{"compound": "rhombohedral Cs₃Sc₂Cl₉", "space_group": "R3m, no. 160", "method": "r2SCAN+rVV10", "density [g/cm³]": 3.25, "energy above competing phases [meV/atom]": -43, "cohesive energy [eV/atom]": 4.16}
{"compound": "monoclinic SnNbS₃", "space_group": "P2₁/c, no. 14", "method": "DFT (r2SCAN)", "net moment [μB/atom]": 0.0}
{"compound": "trigonal CaFe₂Cl₆", "space_group": "P-31m, no. 162", "method": "PBEsol+U+V (U and V by linear response)", "largest moment of an atom by PBEsol+U+V [μB]": 3.61}
{"compound": "orthorhombic yttrium orthoaluminate", "space_group": "Pnma, no. 62", "method": "diffusion Monte Carlo on cohesion (with LDA's fixed nodes, against r2SCAN)", "correction by diffusion Monte Carlo to the cohesive energy [eV per atom]": 0.09}
{"compound": "trigonal Hf₂CCl₂", "space_group": "P-3m1, no. 164", "method": "r2SCAN+rVV10", "energy of formation [eV/atom]": -1.7}
{"compound": "orthorhombic calcium imide", "space_group": "Cmcm, no. 63", "method": "DFT-PBE", "energy of formation [eV/atom]": -0.8}
{"compound": "tetragonal RbCoO₂", "space_group": "I-42d, no. 122", "method": "hybrid DFT (HSE06)", "largest atomic moment [μB]": 2.83, "magnetisation [T]": 0.00, "lead of parallel spins over the best other order [meV per magnetic atom]": -301}
{"compound": "orthorhombic CaCoRu₂Si₂", "space_group": "Cmmm, no. 65", "method": "DFT (r2SCAN)", "energy of formation [eV/atom]": -0.5}
{"compound": "monoclinic Zn₂I₃Br", "space_group": "C2, no. 5", "method": "r2SCAN+rVV10", "density [g/cm³]": 4.75, "energy above competing phases [meV/atom]": 7, "cohesive energy [eV/atom]": 2.29}
{"compound": "orthorhombic yttrium scandate", "space_group": "Pnma, no. 62", "method": "hybrid DFT (HSE06)", "energy of formation [eV/atom]": -3.7}
{"compound": "tetragonal RaCd₂As₂", "space_group": "I4/mmm, no. 139", "method": "hybrid DFT (HSE06)", "computed least direct gap [eV]": 0.50, "density [g/cm³]": 7.25, "energy above competing phases [meV/atom]": 33}
{"compound": "orthorhombic LaMgSi", "space_group": "Pnma, no. 62", "method": "DFT (r2SCAN)", "density [g/cm³]": 4.33, "energy above competing phases [meV/atom]": 34, "cohesive energy [eV/atom]": 4.01, "states at Fermi level [per eV per atom]": 0.48}
{"compound": "MnCrTiO4", "space_group": "P41", "method": "r2SCAN+U", "largest atomic moment [μB]": 4.03, "magnetisation [T]": 0.45, "lead of parallel spins over the best other order [meV per magnetic atom]": -35.1}
{"compound": "orthorhombic ScVO₃", "space_group": "Pnma, no. 62", "method": "DFT-PBE", "volume [Å³/atom]": 10}
{"compound": "tetragonal cesium uranate", "space_group": "I4/mmm, no. 139", "method": "hybrid DFT (HSE06)", "computed least direct gap [eV]": 3.89, "density [g/cm³]": 6.43, "experimental value": "density = 6.57 g/cm³ (ceramic, 298 K, theoretical density from X-ray lattice parameters, hot-pressed sample, powder XRD)"}
{"compound": "Cr5VS8", "space_group": "F-43m", "method": "DFT (r2SCAN)", "largest atomic moment [μB]": 3.36, "magnetisation [T]": 0.87, "lead of parallel spins over the best other order [meV per magnetic atom]": 52}